elpasolite ErNaRb2F6 by r²SCAN → shortest Er–F distance 2.13 Å, shortest Na–F distance 2.26 Å, shortest Rb–F distance 3.10 Å
MoMgLa2O6 in P-1, #2 by r2SCAN+U → shortest Mo–O distance 2.00 Å, shortest Mg–O distance 2.05 Å, shortest La–O distance 2.39 Å
Sn4BiLa3O14 in R-3m, #166 by r²SCAN → shortest Sn–O distance 2.07 Å, shortest Bi–O distance 2.29 Å, shortest La–O distance 2.33 Å
praseodymium chromite in Pnma, #62 by r2SCAN+U → shortest Cr–O distance 1.98 Å, shortest Pr–O distance 2.39 Å
SD-Li2PO2N by r²SCAN → shortest P–O distance 1.55 Å, shortest P–N distance 1.63 Å, shortest Li–O distance 1.95 Å
Bi4Nb2O11 in P-1 by r²SCAN → shortest Nb–O distance 1.88 Å, shortest Bi–O distance 2.08 Å
perovskite NiLiH3 by r²SCAN → shortest Ni–H distance 1.61 Å, shortest Li–H distance 2.27 Å
high-pressure vanadyl pyrophosphate by r2SCAN+U → shortest P–O distance 1.50 Å, shortest V–O distance 1.62 Å
YLu15O24 in C2, #5 by r²SCAN → shortest Lu–O distance 2.19 Å, shortest Y–O distance 2.23 Å
BaO6 in C2/c, #15 by r²SCAN → O–O nearest-neighbor distance 1.26 Å, shortest Ba–O distance 2.67 Å
SrBa3F8 in I4/mmm, #139 by r²SCAN → shortest Sr–F distance 2.55 Å, shortest Ba–F distance 2.67 Å
Cr4CuGeS8 in F-43m, #216 by r²SCAN → shortest Cu–S distance 2.30 Å, shortest Ge–S distance 2.37 Å, shortest Cr–S distance 2.38 Å
Cu2MgIn2S5 in Cm by r²SCAN → shortest Cu–S distance 2.30 Å, shortest Mg–S distance 2.41 Å, shortest In–S distance 2.45 Å
saltonseaite (MnNaK3Cl6) by r2SCAN+U+rVV10 → shortest Mn–Cl distance 2.54 Å, shortest Na–Cl distance 2.81 Å, shortest K–Cl distance 3.16 Å
magnesium nitride in R-3c, #167 by r²SCAN → shortest Mg–N distance 2.09 Å
Al2Ag3La in P6/mmm, #191 by r²SCAN → shortest Ag–Al distance 2.70 Å, shortest La–Al distance 3.31 Å
manganese tantalate in Pbcn, #60 by r2SCAN+U → shortest Ta–O distance 1.81 Å, shortest Mn–O distance 2.15 Å
GaLuO3 in P63/mmc, #194 by r²SCAN → shortest Ga–O distance 1.90 Å, shortest Lu–O distance 2.23 Å
KSnAs in P63mc by r2SCAN+rVV10 → shortest Sn–As distance 2.72 Å, shortest K–As distance 3.28 Å
NiK2As2 in Cmcm, #63 by r2SCAN+rVV10 → shortest Ni–As distance 2.34 Å, shortest K–Ni distance 3.19 Å, shortest K–As distance 3.34 Å
IrLi3H6 in Pnma, #62 by r²SCAN → shortest Ir–H distance 1.64 Å, shortest Li–H distance 1.85 Å
Bi6GeTe10 in R-3m, #166 by r2SCAN+rVV10 → shortest Ge–Te distance 3.01 Å, shortest Bi–Te distance 3.06 Å
CrCoLa2O6 in R-3, #148 by r2SCAN+U → shortest Co–O distance 1.93 Å, shortest Cr–O distance 1.97 Å, shortest La–O distance 2.42 Å
RuCa3O6 in R-3, #148 by r²SCAN → shortest Ru–O distance 1.92 Å, shortest Ca–O distance 2.30 Å